Calculated properties

## Be2Cd2S3Te (R3m, no. 160)
PBEsol results
remark: doubtful
static dielectric constant: 10

## Mg3PbSe4 (I-42m)
r²SCAN results
static dielectric constant: 8

## Li2CuAsS4 (I-42m)
PBEsol results
remark: doubtful
static dielectric constant: 10

## MgCu2HfTe4 (I-42m, no. 121)
r²SCAN+D3(BJ) results
remark: doubtful
static dielectric constant: 11

## AlNbO4 (P21212)
PBEsol results
static dielectric constant: 49
experiment: AlNbO4 (C2/m): static permittivity = 12 (ceramic, at microwave frequency)

## m-HfO2, strained +2.25% in shear between [001] and [010]
r²SCAN results
static dielectric constant: 18
experiment: unstrained HfO2 (monoclinic, P21/c): static permittivity = 18 (298 K, approximate)

## Ca4As2BrI (R-3m, no. 166)
r²SCAN results
static dielectric constant: 12

## huanzalaite (MgWO4)
r²SCAN results
static dielectric constant: 13
experiment: static permittivity = 18 (298 K, component eps11, 5-500 kHz)

## Ba3CaTe4 (P4/mmm, no. 123)
r²SCAN results
static dielectric constant: 17

## MgIn2O4 (P21/m, no. 11)
PBEsol results
static dielectric constant: 10

## Rb2CsTcO4 (I-4)
r²SCAN results
static dielectric constant: 9

## Li6PO5Cl (F-43m, no. 216)
SOGGA results
static dielectric constant: 42

## wolframite-type ScNbO4 (P2/c), +1% biaxial strain in the (001) plane
r²SCAN results
static dielectric constant: 25

## Zn2Ge3O8 (C2/m)
PBEsol results
static dielectric constant: 12

## Zr2TiPt3GeSi2 (Imm2, no. 44), strained +1.5% in shear between [010] and [001]
r²SCAN results
static dielectric constant: 20

## Ca2SnO4 (Pbam, no. 55)
r²SCAN results
static dielectric constant: 12